DFT results

crystal; symmetry; system; functional; C_Q(⁶⁷Zn) [MHz]; η_Q; ∫(ρ↑ − ρ↓) dV over the atom's Voronoi cell [electrons]; local s-channel spin population (PAW-sphere projection) [electrons]; integrated p spin density inside the atomic PAW sphere [electrons]; N_d↑ − N_d↓ in the atom's PAW sphere [electrons]
wurtzite ZnO; P63mc; N on O's site next to a vacancy of O, charge +2, spin 1/2, about Cs symmetry, nucleus: Zn with 3 O at 1.95 to 1.97 Å and 1 N at 2.06 Å, 2.06 Å from the atom with the most spin, mean of 2 alike; hybrid DFT (HSE06); 17.4; 0.56; 0.049; -0.001; 0.020; 0.030